DFT results

We ran HSE06 on an atomically thin sheet of Ga3S2Se (remark: doubtful) and found that its electron affinity (EA) is 3.37 eV.
When YTaO4 [I41md] is calculated with SevenNet-0 (machine-learned potential), the elastic modulus C44 is 67.59 GPa, the Hill-averaged Poisson ratio is 0.340, the polycrystalline P-wave velocity is 6.086 km s⁻¹, the transverse elastic wave velocity in the polycrystal is 3.000 km s⁻¹ and the Debye temperature (elastic) is 420.4 K.
When tetragonal AuIr2Si2 (101) [I4/mmm] (film 6.9 angstroms in thickness) is calculated with optB88-vdW (remark: doubtful: it includes the strain energy of another functional's geometry), the surface energy γ is 2.23 J/m².
When MnCo2Ga8 [Cmmm] is calculated with r2SCAN, the magnetic moment is 0.24 μ_B/atom.
When the (100) surface of Ba2CoB2O6 [C2/m] (12.5 Å film) is calculated with HSE06 (remark: not the ground state), the ⟨d_NN⟩ is 1.687 Å, the film thickness t from the outermost nuclear positions is 12.21 Å and the shortest interatomic distance is 1.345 Å.
When tetragonal AlPt2SbTi2 [I-42d] is calculated with PBEsol, the volume per atom is 18.5 A^3/atom.
We ran r2SCAN on a neutral Sb interstitial in HfZrCSb [P63mc] (32-atom cell) and found that its average DOS within approximately ±0.4 eV of the Fermi level is 0.398 states/eV per atom.
We ran SCAN+rVV10 on a Cd-on-Al substitution (Cd_Al) in titanite-type AlCaO5Ta (1 out of 4) and found that its total magnetic moment per cell is 1 Bohr magnetons and its largest local magnetic moment (spin contribution) is 0.256 Bohr magnetons.
We ran PBEsol on orthorhombic CrIr (100) [Pmma] (film 12.5 angstroms in thickness) and found that its work function is 5.04 eV.
When a Ge-on-O substitution (Ge_O) (3-fold site) in orthorhombic CaCu2O3 [Pmmn] (1 out of 24) is calculated with HSE03, the average DOS within approximately ±0.4 eV of the Fermi level is 0.079 states/eV per atom.
We ran r2SCAN+rVV10 on the (100) surface of BaLaNiRuO6 [I-4] (8.3 Å film) and found that its largest local magnetic moment (spin contribution) is 1.731 Bohr magnetons.
We ran r2SCAN on monoclinic B2CS3Zr6 (100) [C2/m] (film 7.5 angstroms in thickness) and found that its ⟨d_NN⟩ is 2.391 Å, its film thickness t from the outermost nuclear positions is 5.555 Å and its shortest interatomic distance is 2.244 Å.